r2SCAN molecular dynamics predicts that one impact of a neutral 25 eV Ar atom on H-terminated Si(110) (one H per surface Si atom) (normal incidence, impact parameter 1.30 Å to H (1.2 Å above the top) and 1.31 Å to Si (at the top), slab at 0 K, depths below the host's highest atom, negative above it) (remark: one trajectory, not a mean) has a kinetic energy of the projectile at t = 42.4 fs of 11.69 eV, a kinetic energy of the projectile at t = 50.9 fs of 10.06 eV, a kinetic energy of the projectile at t = 61.2 fs of 3.65 eV, a kinetic energy of the projectile at t = 102.8 fs of 0.66 eV, a kinetic energy of the projectile at t = 207.5 fs of 0.76 eV and a kinetic energy of the projectile at t = 304.3 fs of 1.90 eV. r2SCAN molecular dynamics predicts that one impact of a neutral 25 eV Br atom on β-Si3N4(0001), bare and reconstructed (normal incidence, impact parameters 1.78 Å to N (0.8 Å deep) and 0.46 Å to Si (1.9 Å deep), slab at 0 K, depth measured from the topmost host atom, positive inward) (remark: one trajectory, not a mean) has a kinetic energy of the projectile at t = 1.2 fs of 25.28 eV, a kinetic energy of the projectile at t = 9.2 fs of 25.51 eV, a kinetic energy of the projectile at t = 17.2 fs of 25.62 eV, a kinetic energy of the projectile at t = 25.2 fs of 24.06 eV, a kinetic energy of the projectile at t = 34.8 fs of 14.89 eV and a kinetic energy of the projectile at t = 37.4 fs of 10.54 eV. r2SCAN molecular dynamics gives one impact of a neutral 15 eV Ar atom on reconstructed F-terminated a-SiO2 surface (incident along the normal, aimed at a point 0.1 Å from the highest atom, which is F, on a line that passes 0.10 Å from F 0.8 Å above the top and 1.02 Å from Si 0.4 Å below the top, slab at 0 K, depths below the host's highest atom, negative above it) (remark: the total energy wasn't well conserved; one trajectory, not a mean; a learned potential made the glass) a kinetic energy of the projectile at t = 111.8 fs of 0.25 eV, a kinetic energy of the projectile at t = 153.2 fs of 0.28 eV, a kinetic energy of the projectile at t = 279.1 fs of 0.38 eV, a kinetic energy of the projectile at t = 405.1 fs of 0.40 eV, a kinetic energy of the projectile at t = 573.1 fs of 0.17 eV and a kinetic energy of the projectile at t = 699.1 fs of 0.08 eV. r2SCAN molecular dynamics predicts that one impact of a neutral 25 eV He atom on HfO2(-111) (monoclinic, fluorinated, 18.3 F/nm²) (incident along the surface normal, aim point 0.1 Å from the topmost Hf, trajectory 0.54 Å from F (1.8 Å above the top) and 0.10 Å from a top Hf, T = 0 K, depth measured down from the topmost host atom (negative above)) (remark: one trajectory, not a mean) has a kinetic energy of the projectile at t = 0.4 fs of 24.99 eV, a kinetic energy of the projectile at t = 2.2 fs of 24.90 eV, a kinetic energy of the projectile at t = 4.1 fs of 23.59 eV, a kinetic energy of the projectile at t = 6.2 fs of 13.71 eV, a kinetic energy of the projectile at t = 7.2 fs of 8.96 eV and a kinetic energy of the projectile at t = 9.4 fs of 15.22 eV. r2SCAN molecular dynamics predicts that one impact of a neutral 35 eV Ar atom on Mo(110) without adsorbates (launched straight down at a 0 K slab, toward a spot 0.1 Å from the middle of the widest space between top atoms, on a line 1.56 Å from one top Mo and 1.72 Å from a second, depths counted down from the highest host atom, negative values lying above it) (remark: one trajectory, not a mean) has a kinetic energy of the projectile at t = 1 fs of 35.03 eV, a kinetic energy of the projectile at t = 6 fs of 34.98 eV, a kinetic energy of the projectile at t = 11 fs of 34.59 eV, a kinetic energy of the projectile at t = 16.1 fs of 33.40 eV, a kinetic energy of the projectile at t = 21.3 fs of 29.50 eV and a kinetic energy of the projectile at t = 27.1 fs of 19.20 eV. r2SCAN molecular dynamics predicts that one impact of a neutral 15 eV Ar atom on reconstructed F-terminated a-Al2O3 surface (incident normally, aim point 0.1 Å from the uppermost atom, F, path passing F 1.3 Å above the top at 0.07 Å and Al at the top at 0.98 Å, slab at 0 K, depth is distance below the host's highest atom, negative above it) (remark: the total energy wasn't well conserved; one trajectory, not a mean; a learned potential made the glass) has a kinetic energy of the projectile at t = 1.3 fs of 15.01 eV, a kinetic energy of the projectile at t = 8.9 fs of 14.86 eV, a kinetic energy of the projectile at t = 16.7 fs of 12.98 eV, a kinetic energy of the projectile at t = 24 fs of 6.12 eV, a kinetic energy of the projectile at t = 28 fs of 2.71 eV and a kinetic energy of the projectile at t = 63.1 fs of 0.51 eV. r2SCAN molecular dynamics gives one impact of a neutral 50 eV Ar atom on Si0.5Ge0.5(100)-(2×1), with one Cl on each dimer atom (incident along the normal, aimed at a point 0.1 Å from the highest atom, which is Cl, on a line that passes 0.10 Å from Cl 2.0 Å above the top and 0.75 Å from Ge at the top, slab at 0 K, depths below the host's highest atom, negative above it) (remark: one trajectory, not a mean) a kinetic energy of the projectile at t = 46.7 fs of 1.43 eV, a kinetic energy of the projectile at t = 71 fs of 1.42 eV, a kinetic energy of the projectile at t = 94.2 fs of 1.42 eV, a kinetic energy of the projectile at t = 117.7 fs of 1.42 eV and a kinetic energy of the projectile at t = 141 fs of 1.43 eV. r2SCAN molecular dynamics predicts that one impact of a neutral 50 eV Ar atom on bare Al(100) (incident along the normal, aimed at a point 0.1 Å from the highest Al atom, on a line that passes 0.10 Å from Al at the top and 1.90 Å from Al 2.1 Å below the top, slab at 0 K, depths below the host's highest atom, negative above it) (remark: one trajectory, not a mean) has a kinetic energy of the projectile at t = 0.8 fs of 50.02 eV, a kinetic energy of the projectile at t = 5 fs of 49.96 eV, a kinetic energy of the projectile at t = 9.2 fs of 49.48 eV, a kinetic energy of the projectile at t = 13.4 fs of 47.30 eV, a kinetic energy of the projectile at t = 18 fs of 28.90 eV and a kinetic energy of the projectile at t = 19.1 fs of 20.02 eV.